First-principles data

[RPBE//rev-vdW-DF2] adlayer of atomic Al on Al-terminated D023-ZrAl3(110), 1.47 nm² surface supercell (remark: not checked against measurements; lies above a mixture of thinner and denser layers in rev-vdW-DF2): mean formation energy per adsorbate under Al-rich conditions (μ_Al of the bulk solid) at 4.1 nm⁻² = 0.09 eV, mean formation energy per adsorbate under Al-rich conditions (μ_Al of the bulk solid) at 6.1 nm⁻² = 0.11 eV, mean formation energy per adsorbate under Al-rich conditions (μ_Al of the bulk solid) at 8.2 nm⁻² = 0.08 eV, mean formation energy per adsorbate under Al-rich conditions (μ_Al of the bulk solid) at 10.2 nm⁻² = 0.06 eV, mean formation energy per adsorbate under Al-rich conditions (μ_Al of the bulk solid) at 12.2 nm⁻² = 0.04 eV, mean formation energy per adsorbate under Al-rich conditions (μ_Al of the bulk solid) at 14.3 nm⁻² = 0.05 eV
[r2SCAN+rVV10//rev-vdW-DF2] CH3O(ads) on CoSi2(110), mixed Co–Si termination, 1.21 nm² surface supercell (remark: not checked against measurements; the surface itself rearranges): mean energy of formation per adspecies at a surface density of 10.7 nm⁻², relative to CH4(g), H2O(g) and H2(g) = 0.61 eV
[rev-vdW-DF2] an adlayer of CH3O on Si/Ti-terminated Ti5Si3(0001), 1.44 nm² cell (remark: not checked against measurements): mean energy of formation per adspecies at a surface density of 6.9 nm⁻², relative to CH4(g), H2O(g) and H2(g) = -0.50 eV, mean energy of formation per adspecies at a surface density of 8.3 nm⁻², relative to CH4(g), H2O(g) and H2(g) = -0.35 eV, mean energy of formation per adspecies at a surface density of 9.0 nm⁻², relative to CH4(g), H2O(g) and H2(g) = -0.20 eV
[r2SCAN+rVV10//rev-vdW-DF2] atomic F overlayer on Al/Cu-terminated η2-CuAl(001) (b < c < a setting), 1.23 nm² surface supercell (remark: not checked against measurements; the surface itself rearranges; may be far too high, as forms that rebuild the surface were set aside): average formation energy per adsorbate with respect to F2 gas, 8.1 adsorbates/nm² = -4.56 eV
[r2SCAN+rVV10//rev-vdW-DF2] θ-CuAl2(101) (Al/Cu termination) with a CH3O adlayer, 1.41 nm² surface supercell (remark: not checked against measurements; the surface itself rearranges): mean energy of formation per adspecies at a surface density of 4.3 nm⁻², relative to CH4(g), H2O(g) and H2(g) = -0.25 eV, mean energy of formation per adspecies at a surface density of 5.7 nm⁻², relative to CH4(g), H2O(g) and H2(g) = -0.17 eV, mean energy of formation per adspecies at a surface density of 8.5 nm⁻², relative to CH4(g), H2O(g) and H2(g) = -0.06 eV
[r2SCAN+rVV10//rev-vdW-DF2] an adlayer of NiCp on Al-terminated Ni2Al3(10-11), 1.21 nm² cell (remark: not checked against measurements): E_f per adsorbate at 0.8 nm⁻² (average, referenced to Ni(s), CH4(g) and H2(g)) = 4.11 eV, E_f per adsorbate at 1.7 nm⁻² (average, referenced to Ni(s), CH4(g) and H2(g)) = 4.12 eV, E_f per adsorbate at 2.5 nm⁻² (average, referenced to Ni(s), CH4(g) and H2(g)) = 4.25 eV, E_f per adsorbate at 3.3 nm⁻² (average, referenced to Ni(s), CH4(g) and H2(g)) = 4.55 eV, E_f per adsorbate at 4.1 nm⁻² (average, referenced to Ni(s), CH4(g) and H2(g)) = 5.18 eV
[optB88-vdW//rev-vdW-DF2] SiH* on Ir(100), 1.19 nm² surface supercell: average formation energy per adsorbed species at 10.9 per square nanometre, relative to SiH4 and H2 in the gas phase = -2.19 eV, average formation energy per adsorbed species at 11.8 per square nanometre, relative to SiH4 and H2 in the gas phase = -2.04 eV, average formation energy per adsorbed species at 13.4 per square nanometre, relative to SiH4 and H2 in the gas phase = -1.73 eV
[RPBE//rev-vdW-DF2] NH2* on Rh(100), 1.16 nm² surface supercell: average formation energy per adsorbed species at 11.2 per square nanometre, relative to NH3 and H2 in the gas phase = 0.40 eV, average formation energy per adsorbed species at 12.0 per square nanometre, relative to NH3 and H2 in the gas phase = 0.49 eV, average formation energy per adsorbed species at 13.8 per square nanometre, relative to NH3 and H2 in the gas phase = 0.66 eV
[optB88-vdW//rev-vdW-DF2] CN(ads) on RuAl(110), mixed Al–Ru termination, 1.01 nm² surface supercell (remark: not checked against measurements; at best metastable in rev-vdW-DF2; a forced packing, past saturation): mean energy of formation per adspecies at a surface density of 13.8 nm⁻², relative to CH4(g), NH3(g) and H2(g) = 3.23 eV